Calculated properties

When NpBa2KS5 (No. 71) is calculated with r2SCAN+rVV10, the formation energy is -1.90 eV/atom. When In2Ru2Y5 (No. 64) is calculated with r²SCAN, the imaginary part of the interband dielectric function at 3 eV is 15 and the imaginary part of the interband dielectric function at 5 eV is 4.8. When GaNiSi (No. 129) is calculated with r²SCAN, the elastic stiffness constant C11 is 217 GPa, the elastic stiffness constant C12 is 105 GPa, the elastic stiffness constant C13 is 121 GPa, the elastic stiffness constant C33 is 197 GPa, the elastic stiffness constant C44 is 66.9 GPa and the elastic stiffness constant C66 is 41.7 GPa. When IrHgTlF6 (No. 163) is calculated with r²SCAN, the n(Tl 6s) per atom summed over filled states is 1.9, the barycentre of the filled part of the Tl 6s band referenced to the valence band edge Ev is -3.26 eV, the n(Tl 6p) per atom summed over filled states is 0.3, the barycentre of the filled part of the Tl 6p band referenced to the valence band edge Ev is -5.21 eV, the n(Hg 5d) per atom summed over filled states is 9.9 and the barycentre of the filled part of the Hg 5d band referenced to the valence band edge Ev is -6.00 eV. We ran r2SCAN+rVV10 on NbS2 (P63mc) and found that its ħω_p is 1.74 eV, its Fermi-surface rms average of vF is 2.07 ×10⁵ m/s, its interconnect figure of merit ρλ is 44.7 ×10⁻¹⁶ Ω m², its plasma frequency along the direction where it is lowest is 1.26 eV, its maximum plasma frequency is 1.94 eV and its resistivity scaling figure of merit ρλ for the best axis is 34.7 ×10⁻¹⁶ Ω m². We ran r²SCAN on BiAu2Ho5 (No. 140) and found that its Re(ε) at 633 nm is -2.5 and its imaginary part of the dielectric constant at a wavelength of 633 nm is 13. When Ir4Sr7O15 (No. 4) is calculated with r²SCAN, the electron effective mass m* is 1.70 m_0. When VPtO4 (No. 109) is calculated with r²SCAN, the average spin moment ms per V site including the moments it induces is 1 μB. When FrCeS2O8 (No. 147) is calculated with r2SCAN+U shifted to the HSE06 gap, the direct absorption onset at α = 1 μm⁻¹ is 6.61 eV, the calculated excess of the optical onset over the energy gap is 1.69 eV, the direct absorption onset at α = 10 μm⁻¹ is 8.26 eV, the α_dir(589 nm) is 0.00 per μm and the limiting efficiency of a 0.5-micrometre-thick solar cell based on the direct absorption spectrum is 0.0 %. When Zn2AuPtBa (No. 107) is calculated with r²SCAN, the ħω_p is 5.01 eV, the Fermi-surface rms average of vF is 7.00 ×10⁵ m/s, the interconnect figure of merit ρλ is 14.9 ×10⁻¹⁶ Ω m², the plasma frequency along the direction where it is lowest is 4.75 eV, the maximum plasma frequency is 5.14 eV and the resistivity scaling figure of merit ρλ for the best axis is 14.2 ×10⁻¹⁶ Ω m². We ran r²SCAN on PtPd3Ge2 (No. 72) and found that its mean Bader charge on palladium atoms is -0.16 e, its mean Bader charge on platinum atoms is -0.57 e and its mean Bader charge on germanium atoms is 0.52 e. When MoO3 (No. 129) is calculated with r²SCAN, the electron effective mass m* is 0.25 m_0. When SnCu2RbF8 (No. 2) is calculated with r²SCAN, the modulus of the Cu atomic spin moment with SO coupling is 0.42 μB and the spin contribution to the total magnetic moment with SOC is 0.99 μB per formula unit. We ran r2SCAN+rVV10 on Zn2AlTe4 (P-42m) and found that its magnitude of the Al quadrupole coupling constant is 1.31 MHz, its highest nuclear quadrupole resonance frequency of aluminum is 0.394 MHz, its Vzz at the Te nucleus is -9.97 ×10²¹ V/m² and its asymmetry parameter of the electric field gradient at Te is 0.71. We ran r²SCAN on SnPd2Ca5 (No. 140) and found that its Ca 3d partial density of states at the Fermi level per eV per Ca atom is 0.42, its Pd 4d partial density of states at the Fermi level per eV per Pd atom is 0.093, its Sn 5s partial density of states at the Fermi level per eV per Sn atom is 0.034 and its Sn 5p partial density of states at the Fermi level per eV per Sn atom is 0.55. We ran r²SCAN on RuNbSi (No. 62) and found that its ratio of absorption cross-section to particle volume for a small sphere suspended in water at wavelengths of 400 to 700 nm is 11 μm²/μm³ and its ratio of absorption cross-section to particle volume for a small sphere suspended in water at wavelengths of 700 to 1350 nm is 3.8 μm²/μm³. We ran r2SCAN+U shifted to the HSE06 gap on Mn2SO5H2 (No. 62) and found that its refractive index in the long-wavelength limit is 1.75, its clamped-ion dielectric permittivity ε(∞) is 3.06, its RI at 589 nm is 1.77, its optical birefringence (λ → ∞) is 0.043, its birefringence value (Δn) at λ = 589 nm is 0.043 and its νd is 44. When the 119Sn Mössbauer spectrum of YCu2Sn2 (P4/nmm) is calculated with r²SCAN, the site-averaged isomer shift δIS (CaSnO3 or SnO2 reference) is 1.76 mm/s. When BaIn6Ge2 (P4/mmm) is calculated with r²SCAN, the ħω_p is 5.40 eV, the Fermi-surface rms average of vF is 8.00 ×10⁵ m/s, the interconnect figure of merit ρλ is 14.4 ×10⁻¹⁶ Ω m², the plasma frequency along the direction where it is lowest is 5.28 eV, the maximum plasma frequency is 5.46 eV and the resistivity scaling figure of merit ρλ for the best axis is 14.3 ×10⁻¹⁶ Ω m². We ran r²SCAN on CsKH6TeO10S (No. 14) and found that its calculated energy gap is 4.35 eV. We ran r²SCAN on Al12PdSc3 (No. 123) and found that its 450 nm reflectance is 61 %, its 550 nm reflectance is 63 %, its 633 nm reflectance is 64 % and its 650 nm reflectance is 64 %. We ran r2SCAN + SOC on C3H3F3N4 (No. 14) and found that its VB spin splitting is 0.00 meV, its coefficient α of the SOC-induced valence-band spin splitting is 0.00 eV Å, its CB spin splitting is 0.00 meV and its conduction-band spin-splitting coefficient α is 0.00 eV Å. When NbNa2Se3 (No. 2) is calculated with r2SCAN shifted to the HSE06 gap, the refractive index in the long-wavelength limit is 2.92, the clamped-ion dielectric permittivity ε(∞) is 8.51, the RI at 589 nm is 3.39, the optical birefringence (λ → ∞) is 0.426, the birefringence value (Δn) at λ = 589 nm is 0.908 and the direct absorption onset at α = 1 μm⁻¹ is 1.27 eV. When Cu7Zn (Fm-3m) is calculated with r²SCAN, the mean Bader charge on copper atoms is -0.03 e and the mean Bader charge on zinc atoms is 0.23 e. When InN2H6F3 (No. 12) is calculated with HSE, the calculated energy gap is 6.18 eV. We ran r²SCAN on Pd2IrLa4 (No. 12) and found that its n(La 5d) per atom summed over filled states is 2.0, its band center ε_5d − EF of occupied La states is -2.14 eV, its n(La 4f) per atom summed over filled states is 0.2, its band center ε_4f − EF of occupied La states is -2.30 eV, its n(Ir 5d) per atom summed over filled states is 8.0 and its band center ε_5d − EF of occupied Ir states is -2.88 eV. When Cd4Au2Ag (No. 166) is calculated with r²SCAN, the ρλ figure of merit along the worst transport axis is 14.8 ×10⁻¹⁶ Ω m². When Mn2CaRbI8 (No. 147) is calculated with r2SCAN+U+rVV10, the mean Bader charge on rubidium atoms is 0.89 e, the mean Bader charge on calcium atoms is 1.51 e, the mean Bader charge on manganese atoms is 1.16 e and the mean Bader charge on iodine atoms is -0.59 e. When NaBiP4O12 (P21/c) is calculated with r2SCAN shifted to the HSE06 gap, the direct absorption onset at α = 1 μm⁻¹ is 6.41 eV, the calculated excess of the optical onset over the energy gap is 0.14 eV, the direct absorption onset at α = 10 μm⁻¹ is 6.59 eV, the α_dir(589 nm) is 0.00 per μm and the limiting efficiency of a 0.5-micrometre-thick solar cell based on the direct absorption spectrum is 0.0 %. We ran r2SCAN+U shifted to the HSE06 gap on LaCr3B4O12 (No. 155) and found that its refractive index in the long-wavelength limit is 1.90, its clamped-ion dielectric permittivity ε(∞) is 3.59, its RI at 589 nm is 1.93, its optical birefringence (λ → ∞) is 0.079, its birefringence value (Δn) at λ = 589 nm is 0.085 and its νd is 41. When SrSb2 (No. 35) is calculated with r2SCAN+rVV10, the 450 nm reflectance is 46 %, the 550 nm reflectance is 49 %, the 633 nm reflectance is 48 % and the 650 nm reflectance is 48 %. We ran r²SCAN on AlZnAgF6 (No. 163) and found that its shear modulus is 18.5 GPa, its Young modulus is 50.3 GPa, its Poisson ratio is 0.36, its calculated density is 4.42 g/cc, its K is 51.9 GPa and its Ranganathan–Ostoja-Starzewski anisotropy index is 1.5.